Computed values

| Crystal | Symmetry | Case | Method | Remark | Result |
|---|---|---|---|---|---|
| Pd6SnTe2 | P31m | - | r2SCAN-L | - | DOS within ~0.4 eV of E<sub>F</sub> 0.438 states/eV per atom |
| Cu<sub>3</sub>Ag<sub>2</sub> | #84 | Cd atom occupying a Cu lattice site (next to 6 Ag and 6 Cu), on 1 of 18 sublattice sites | AM05 | doubtful: it includes the strain energy of another functional's geometry | substitution energy -0.03 eV |
| CsInVCl6 | P312 | - | DFT-PBEsol | not the ground state | lowest ω<sub>opt</sub>(Γ) (< 0 if imaginary) 45.70 cm⁻¹ |
| Ni<sub>3</sub>Rh | - | (100) surface slab, thickness ≈ 8 Å, indexed as {0001} in the underlying hexagonal cell | DFT-PBEsol | - | DOS within ~0.2 eV of E<sub>F</sub> 1.549 states/eV per atom; spin polarization around the Fermi energy -59.65 %; largest atomic spin magnetic moment 0.872 μ_B |
| AuSbO<sub>2</sub> | #166 | - | r2SCAN-L | - | calculated energy band gap 0.00 eV |
| Pt<sub>2</sub>Hf<sub>3</sub>Sc | #26 | (1 1 0) surface, thickness t = 7.9 Å | BLYP | - | DOS within ~0.2 eV of E<sub>F</sub> 1.038 states/eV per atom |
| Bi<sub>4</sub>Y<sub>5</sub>Te | #87 | neutral Te antisite on the Y site (next to 4 Bi and 2 Te), simulation box of 30 atoms | DFT-r2SCAN | doubtful | DOS within ~0.4 eV of E<sub>F</sub> 0.250 states/eV per atom |
| Hf2SnSSe5 | P3m1 | Al substituting for Sn, 1 in 4 | r2SCAN+D3(BJ) | doubtful: the moment doesn't fit the electron count, so bands are partly filled on this k-mesh | net magnetic moment of the simulation cell (spin only) 0.785 μ_B; largest atomic spin magnetic moment 0.101 μ_B |
| Mo<sub>3</sub>TiSTe<sub>7</sub> | #6 | neutral Mo antisite on the Te site (site 4 of 7), pure-element reservoirs, 24-atom supercell | r2SCAN+rVV10 | - | formation enthalpy 4.23 eV |
| AlNaI<sub>4</sub> | #82 | (1 0 0) surface, thickness t = 10.7 Å | DFT-PBEsol | - | E<sub>vac</sub> − E<sub>VBM</sub> 6.43 eV |
| Ga<sub>2</sub>Fe<sub>4</sub>Mn<sub>2</sub>C | #123 | - | SevenNet-0 (machine-learned potential) | - | formation energy -0.15 eV atom⁻¹ |
| Al<sub>3</sub>MnBa | #221 | La atom occupying a Ba lattice site, on 1 of 8 sublattice sites | DFT-HSE06 | doubtful: it includes the strain energy of another functional's geometry | substitution energy -1.00 eV |
| CoCr2Se4 | C2/m | (110) surface, 10.2 Å film | DFT-PBEsol | doubtful | E<sub>vac</sub> − E<sub>F</sub> 4.96 eV |
| MoZnInF6 | P312 | (11-20) surface, 5.5 Å film | DFT-PBEsol | - | magnetic moment per atom 0.33 μ_B/atom |
| CeLuGa2O6 | R32 | - | SevenNet-l3i5 (machine-learned potential) | - | maximum zone-centre vibrational frequency of the computational cell 674.5 cm⁻¹ |
| GaMn<sub>3</sub> | #194 | (10-10) surface, thickness t = 13.2 Å | DFT-PBEsol | not the ground state; doubtful | mean NN distance 2.463 Å; geometric slab thickness excluding atomic radii 11.94 Å; shortest interatomic distance 2.419 Å |